First-principles data

CaMn2Bi2 (P-3m1) was studied in DFT (r2SCAN) (remark: not the ground state), where its magnetic moment equals 1.97 Bohr magnetons per atom.

GdCoPbSi2 (Aem2) was studied in DFT (r2SCAN), where its magnetic moment equals 1.40 Bohr magnetons per atom.

Within DFT-PBEsol, Co5Ni6Al (Immm) is found to have a magnetic moment of 0.92 Bohr magnetons per atom.

Within DFT-PBEsol, PtFe15 (Pm-3m) (uniaxially strained by -1% along [001]) is found to have a magnetic moment of 2.21 Bohr magnetons per atom.

Within DFT (r2SCAN), Hf2Zr2CrN5 (Immm) (opposite spins on successive (110) layers) (remark: doubtful: this method may have relaxed the cell to another structure than the given one) is found to have a magnetic moment of 0.03 Bohr magnetons per atom.

Within DFT (LDA), FeCo2Pd (P3m1) is found to have a magnetic moment of 1.54 Bohr magnetons per atom.

Within hybrid DFT (HSE06), PuPd2Si2 (I4/mmm) (+2.4% biaxial strain in the (110) plane) is found to have a magnetic moment of 0.00 Bohr magnetons per atom.

Mn4Co2GaSi (P-4m2) ((001) in-plane biaxial strain of +2.4%) was studied in DFT-PBEsol (remark: doubtful), where its magnetic moment equals 0.62 Bohr magnetons per atom.